protolytic elimination of HCl from Al(CH$_{3}$O)Cl$_{2}$ + CH$_{3}$OH to form Al(CH$_{3}$O)$_{2}$Cl in the gas phase by collision-limit rate theory on r2SCAN-D4//ωB97X-D3(BJ) (remark: the same calculation in ωB97M-V missed its lab check on rates; no saddle was found, and the real rate may be far lower; the pair may be trapped as a complex) -> log10 of an upper bound on the rate constant in cm³ molecule⁻¹ s⁻¹ (100 °C, high-pressure limit) -13.5, log10 of an upper bound on the rate constant in cm³ molecule⁻¹ s⁻¹ (200 °C, high-pressure limit) -12.9, log10 of an upper bound on the rate constant in cm³ molecule⁻¹ s⁻¹ (300 °C, high-pressure limit) -12.5, log10 of an upper bound on the rate constant in cm³ molecule⁻¹ s⁻¹ (400 °C, high-pressure limit) -12.2
H2O, assisted by H$_{3}$PO$_{4}$, cleaving the Si-Si bond of SiH$_{2}$-Si in water on an edge of a ten-atom silicon cluster capped with H modelling a (100) surface, direct reaction in 1 M etchant without forming an adduct, 3 extra explicit solvent waters by ωB97M-V/SMD//B3LYP-D4 (remark: this method missed its lab check) -> Gibbs energy barrier at 25 °C (largest rise from the reactants or any minimum reached first) 128.3 kJ/mol, log10 of the Eyring rate per bond in s⁻¹ (25 °C, 1 mol/L of etchant) -9.7, log10 of the second-order Eyring rate constant per bond in L mol⁻¹ s⁻¹ (25 °C, dilute limit) -9.7
an O vacancy near the interface of amorphous Al2O3 on amorphous SiO2, 5.2 Å into the amorphous Al2O3 from interface 1, total charge 0, reaction: among the atoms of the O vacancy + H2, a step that breaks Al-O, Al-H, Al-H, Al-O, Al-H and Al-O and forms Al-O, Al-O, Al-O and Al-H by r2SCAN meta-GGA (remark: one path at one site in one model; a more direct path may be much lower; more than one step, with one saddle converged; not checked against measurements) -> energy of the transition state relative to the neutral site alone and H2 in the gas -0.48 eV
rutile germania (P4$_{2}$/mnm), Tc$_\text{Ge}$ defect, charge +2, spin 1/2, about D2h symmetry, nucleus: O with 3 Ge at 1.89 to 1.90 Å, 3.44 Å from the atom with the most spin, mean of 4 alike by r2SCAN on HSE06 geometries (remark: in a test radical the isotropic part was over 25% off the all-electron value) -> isotropic ¹⁷O hyperfine coupling a -6.46 MHz, axial ¹⁷O hyperfine coupling b (A∥ = a + 2b) -1.99 MHz